Computed values

According to optB88-vdW//rev-vdW-DF2, the reaction CoCp2* → Co(Cp)* + (Cp)* on Co/Si-terminated CoSi(100) precovered with 6.4 Cl per nm² (in-plane cell area 1.56 nm²) (remark: the same calculation in rev-vdW-DF2 missed its lab check on clean surfaces' barriers; includes a transfer of charge that depends on the cell, and is probably overstated; DFT didn't follow the whole path) has an activation energy from the adsorbed reactant of 2.33 eV.